- Si(111), with one H on each top Si atom, etch step (*Si)3Si• + CH3F(g) → (*Si)3SiF + CH3(g) (the dangling bond taking F from CH3F), 1.15 nm² cell: r2SCAN+rVV10 length of the newly formed Si–F bond in the product 1.62 Å
- 3C polytype of SiC (F-43m) in which germanium substitutes for 1.56% of the carbon atoms (7.6×10²⁰ dopants per cm³), periodic neutral impurities, r2SCAN lattice of the undoped host, spin-orbit coupling neglected: r2SCAN (remark: not checked against measurements; the valence band edge is ill-defined) doping shift ΔEv of the lowest-energy component of the split VB edge -0.166 eV, lowest-sublevel spectral weight of the split valence band edge Ev 66 %, change in energy with doping of the next-to-lowest level arising from valence band edge splitting 0.482 eV, spectral weight in the next-to-lowest level arising from valence band edge splitting 31 %
- bond scission of adsorbed CHCHCHCHC that gives CCHCHCHC* and H* on iridium (111): rev-vdW-DF2 (remark: this method missed its lab check) activation energy from the adsorbed reactant 0.52 eV
- gas-phase reaction Mo(iPr-amd)3 + H2 → MoH(iPr-amd)2 + HiPr-amd, iPr-amd: N,N'-diisopropylacetamidinato: r2SCAN-D4//PBE0-D3(BJ) (remark: not checked against measurements) reaction enthalpy at 298 K 167.1 kJ/mol
- gaseous Ti(NMe2)3, name: tris(dimethylamido)titanium: ωB97M-V//ωB97X-D3(BJ) (remark: not checked against measurements; a ground state's spin is unsure) AEA 0.04 eV, anion VDE 0.51 eV
- In–O bond cleavage by F⁻ in the indium silicate cluster model In(OH)₂(H₂O)-OSi(OH)₃ in aqueous solution, 1 M etchant, 3 more waters treated explicitly, bond from the metal to the incoming group forms first: ωB97M-V/SMD//B3LYP-D4 (remark: this method missed its lab check; includes the metal's uptake of water; the metal may hold too few waters; forms with a further bridge, which can be much lower, were left out) relative Gibbs energy of the post-reaction complex (25 °C, separated reactants as zero) -11.4 kJ/mol
- aqueous-phase scission of the gallium–arsenic bond in Ga(OH)₂(H₂O)-AsH₂ (a molecular model for GaAs) by H₃PO₄, 1 M etchant, 2 more waters treated explicitly, bond from the metal to the incoming group forms first: LC-ωPBE-D3(BJ)/SMD//B3LYP-D4 (remark: this method missed its lab check; in ωB97M-V/SMD it lies below a neighboring minimum, so is no barrier from that side; includes the metal's uptake of water; the metal may hold too few waters) relative Gibbs energy of TS3 (Ga-As scission, 25 °C, separated reactants = 0) -15.0 kJ/mol
- dissociation of adsorbed MoO(OH)Br₂ into MoO₂Br₂* and H* on Si-terminated t-MoSi₂(112) (tetragonal): harmonic transition-state theory on rev-vdW-DF2 (remark: this method missed its lab check on barriers; the surface itself rearranges; the saddle is mainly another motion than the bond's breaking; further bonds break past the saddle) log10 k_fwd (s⁻¹) at 200 °C 3.0, log10 k_fwd (s⁻¹) at 300 °C 4.7, log10 k_fwd (s⁻¹) at 400 °C 6.0, log10(k_rev/s⁻¹) at 300 °C, per site at unit coverages 2.2
- gas-phase dissociative electron attachment e⁻ + GeH3(NHtBu) → GeH2(NHtBu) + H⁻: ωB97M-V//ωB97X-D3(BJ) (remark: not checked against measurements) thermochemical reaction threshold ΔE(0 K) 2.61 eV
- Si dangling bond (Ge, O, Si back bonds) near the interface in HfO₂/SiO₂/Si₀.₇₅Ge₀.₂₅(001) strained to match Si, 0.6 Å into the Si0.75Ge0.25 from interface 1, the upper (001) face of Si0.75Ge0.25 against SiO2, total charge 0, reaction: Si-F + H2O → Si-OH + HF: RPBE (remark: one path at one site in one model; not checked against measurements) ΔEIS relative to a lone neutral passivated DB and H₂O gas -0.98 eV, relative energy of the final state (zero = neutral passivated site alone + H₂O gas) 0.83 eV
- BuOH adsorbed on amorphous SiO2 with 4.1 OH per nm², coverage 0.69 × 10¹⁴ cm⁻², molecular state: r2SCAN+rVV10 (remark: this method missed its lab check; one small patch, and a learned potential made the glass; the surface is metastable, as it has a lower form) adsorption energy, defined as E(adsorbate/surface) − E(surface) − E(free adsorbate) -1.19 eV
- gaseous RuO2Cl2, name: dichlorodioxoruthenium: binary-encounter-Bethe (BEB) theory on Hartree-Fock orbitals with an ωB97M-V threshold (remark: not checked against measurements; its ionization threshold is unsure; Hartree-Fock's electronic state may differ from DFT's) total ionisation cross section σ_ion for 100 eV electrons 12.1 Å², total ionisation cross section σ_ion for 200 eV electrons 10.0 Å², total ionisation cross section σ_ion for 500 eV electrons 6.12 Å², total ionisation cross section σ_ion for 1000 eV electrons 3.77 Å²
- OH-covered monoclinic HfO₂(-111) (2.3 terminal OH nm⁻², 2.3 bridging OH nm⁻²), band of the O-H stretch of OH bonded to Hf (one mode per cell) at the reacting site before the step OH* + aniline → NHPh* + H2O, cell area 1.3 nm²: PBEsol bond length averaged over the stretching bonds 0.972 Å
- amorphous In-Ga-Zn-O (In:Ga:Zn = 1:3:6), O atom (of those within 4 Å) whose 1s level changes most at an O vacancy (charge 0): LAK on r2SCAN geometries (remark: such values missed their lab check; a learned potential made the glass; some sites may ionize in a larger cell; some sites include a lasting rearrangement of the glass) site-averaged magnitude of C_Q for ¹⁷O (17 sites) 3.73 MHz, lowest absolute value of C_Q(¹⁷O) across 17 sites 1.78 MHz, maximum magnitude of the ¹⁷O quadrupolar coupling constant C_Q over 17 sites 5.37 MHz, 1σ spread in the magnitude of C_Q(¹⁷O) across 17 sites 1.14 MHz, mean magnitude of the ¹⁷O quadrupolar coupling constant C_Q over the 3 sites coordinated by 2 Ga and 1 Zn 4.74 MHz, mean magnitude of the ¹⁷O quadrupolar coupling constant C_Q over the 6 sites coordinated by 1 Ga and 3 Zn 3.21 MHz
- neutral Ga atom interacting with a neutral Xe atom in vacuum, lowest-energy state found, with respect to the isolated atoms: scalar-relativistic LDA (remark: not checked against measurements) energy relative to the separated atoms at R = 2.2 Å 1.978 eV, energy relative to the separated atoms at R = 2.4 Å 0.804 eV, energy relative to the separated atoms at R = 2.6 Å 0.223 eV, energy relative to the separated atoms at R = 2.8 Å -0.048 eV, energy relative to the separated atoms at R = 3 Å -0.156 eV, energy relative to the separated atoms at R = 3.25 Å -0.182 eV
- the aqueous cleavage of the Si-Si bond of Si(SiH3)F2-SiH3 (a cluster model of silicon) by HF2⁻ with NH4⁺, 3 further explicit waters, etchant at 1 mol/L, its parts already together, associative path: B3LYP-D4/C-PCM (remark: this method missed its lab check; rough, as its top isn't a saddle; B3LYP-D4 and ωB97M-V disagree, so the saddle may be misplaced) Gibbs free energy increase at 25 °C between the two points that define the ωB97M-V barrier 93.3 kJ/mol